First-principles data

S substituting for Te in Pd3Te4 (Fd-3m) (3.12% S-doped) was studied in r2SCAN meta-GGA, where its unit-cell parameter a equals 11.21 Å, its ⟨d⟩ from the doped site to its 4 NNs equals 2.495 Å and its volume change per atom equals -0.972 %.